Computed values

PBEsol gives the (100) surface of Ge3Si2C in I-4m2 (7.4 Å film, hydrogen-capped) a surface energy relative to the bulk and H2 molecules of -0.213 J/m².

HSE06 predicts that the (010) surface of Sn2GeSi in Pm (6.4 Å film, hydrogen-capped) (remark: doubtful: it includes the strain energy of another functional's geometry) has a surface energy relative to the bulk and H2 molecules of 0.259 J/m².

r²SCAN+rVV10 gives the (100) surface of SiSn in Pmna (8.3 Å film, hydrogen-capped) a surface energy relative to the bulk and H2 molecules of 0.275 J/m².

r2SCAN gives a SnGe5(010) slab in P21/m, #11 (film thickness: 6.2 Å, termination: H) a surface energy relative to the bulk and H2 molecules of 0.327 J/m².

LDA gives the (311) surface of diamond cubic Si in Fd-3m (6.6 Å film, hydrogen-capped) (remark: doubtful: it includes the strain energy of another functional's geometry) a surface energy relative to the bulk and H2 molecules of 0.250 J/m².

LDA predicts that a SnGe3(110) slab in Imm2, #44 (film thickness: 11.9 Å, termination: H) has a surface energy relative to the bulk and H2 molecules of 0.217 J/m².

SCAN gives the (10-11) surface of Ge5Si in P-62m (8.8 Å film, hydrogen-capped) (remark: doubtful: it includes the strain energy of another functional's geometry) a surface energy relative to the bulk and H2 molecules of 0.410 J/m².

r2SCAN gives a SnGe(100) slab in P21, #4 (film thickness: 12.6 Å, termination: H) a surface energy relative to the bulk and H2 molecules of 0.456 J/m².

MACE-MPA-0 (machine-learned potential) gives the (100) surface of Si3Ge2Sn in I-4m2 (8.0 Å film, hydrogen-capped) a surface energy relative to the bulk and H2 molecules of 0.130 J/m².

PBEsol predicts that a GeSi5(010) slab in P21/m, #11 (film thickness: 7.7 Å, termination: H) has a surface energy relative to the bulk and H2 molecules of 0.191 J/m².

HSE06 predicts that a SnGe2(001) slab in Imma, #74 (film thickness: 12.0 Å, termination: H) (remark: doubtful: it includes the strain energy of another functional's geometry) has a surface energy relative to the bulk and H2 molecules of 0.587 J/m².

HSE06 predicts that a Sn2GeSi2(100) slab in C2/m, #12 (film thickness: 10.4 Å, termination: H) (remark: doubtful: it includes the strain energy of another functional's geometry) has a surface energy relative to the bulk and H2 molecules of 0.293 J/m².

PET-MAD-S 1.6+D3(BJ) (machine-learned potential) predicts that the (100) surface plane of Ge (germanium) in P42/mnm, #136 (film thickness: 11.2 Å, termination: H) has a surface energy relative to the bulk and H2 molecules of 0.411 J/m².

SevenNet-0 (machine-learned potential) gives the (110) surface of SnSi2Ge3 in C2/m (7.9 Å film, hydrogen-capped) a surface energy relative to the bulk and H2 molecules of 0.090 J/m².

LDA gives a SnSiGe2(110) slab in Imm2, #44 (film thickness: 11.8 Å, termination: H) (remark: doubtful: it includes the strain energy of another functional's geometry) a surface energy relative to the bulk and H2 molecules of 0.263 J/m².

r2SCAN predicts that the (110) surface of Ge3Si in I-42d (11.9 Å film, hydrogen-capped) has a surface energy relative to the bulk and H2 molecules of 0.300 J/m².

MS1 gives the (100) surface of SnGe4Si in I-4m2 (8.2 Å film, hydrogen-capped) (remark: doubtful: it includes the strain energy of another functional's geometry) a surface energy relative to the bulk and H2 molecules of 0.164 J/m².

SevenNet-0 (machine-learned potential) predicts that a GeSi2(010) slab in P21/m, #11 (film thickness: 7.8 Å, termination: H) has a surface energy relative to the bulk and H2 molecules of 0.077 J/m².

mBEEF predicts that a Sn3Ge2Si(010) slab in Cm, #8 (film thickness: 8.6 Å, termination: H) (remark: doubtful: it includes the strain energy of another functional's geometry) has a surface energy relative to the bulk and H2 molecules of 0.317 J/m².

PBEsol gives a Ge2Si5(100) slab in C2/m, #12 (film thickness: 15.7 Å, termination: H) a surface energy relative to the bulk and H2 molecules of 0.382 J/m².

PBEsol gives a SiGe(010) slab in Cm, #8 (film thickness: 5.9 Å, termination: H) a surface energy relative to the bulk and H2 molecules of 0.261 J/m².